Computed values

clean (001) surface of silicon with 2×1 periodicity, reaction SiH3CH3(g) → SiH2CH3* + H* (dissociative adsorption; SiH2CH3 goes to the Sn atom and H to the Si atom) at the two atoms of one dimer (bare Si and bare Sn), 2.36 nm² simulation cell
functional: r2SCAN+rVV10
remark: the saddle covers only part of the step
transition-state interatomic distance of the Si–Sn bond made in the reaction: 3.36 Å
transition-state interatomic distance of the H–Si bond made in the reaction: 1.55 Å
transition-state interatomic distance of the Si–H bond broken in the reaction: 1.98 Å
lower bound on the imaginary mode frequency at the first-order saddle point: 225 cm⁻¹